{"compound": "Ni3CuN", "space_group": "Pm-3m, #221", "system": "compare: elements", "method": "DFT (LDA)", "volume in LDA [Å³ per atom]": 9.68, "formation energy in LDA [eV per atom]": -0.146, "largest moment on an atom in LDA [μB]": 0.00}
{"compound": "CdI", "space_group": "P-3m1, #164", "system": "compare: mixture", "method": "DFT (LDA)", "volume in LDA [Å³ per atom]": 34.51, "formation energy in LDA [eV per atom]": -0.335}